Within r²SCAN, a Ta atom occupying a Sc lattice site in Heusler ScCu₂Al (1-in-8 replacement) is found to have a density of states within about 0.4 eV of the Fermi level of 0.309 states/eV per atom.
Within r²SCAN, a neutral Rh-site vacancy in TiRhCu₄ [F4̄3m, #216] (calculated in a cell of 24 atoms) is found to have a density of states within about 0.4 eV of the Fermi level of 0.584 states/eV per atom.
A Pb atom occupying an Al lattice site in YCuAl [P31m, #157] (1-in-9 replacement) was studied in GGA-PBEsol, where its density of states within about 0.4 eV of the Fermi level equals 0.548 states/eV per atom.
Within GGA-PBEsol, La₈Si₅As [I4̄, #82] is found to have a density of states within about 0.4 eV of the Fermi level of 0.675 states/eV per atom.